| Formula | Symmetry | Theory | Total magnetic moment without the Sm 4f contribution [μB per formula unit] | net magnetisation with the 4f moments on Sm omitted [T] |
|---|---|---|---|---|
| CeLi₄S₈Sm₃ | R-3m | r²SCAN | 1 | 0.034 |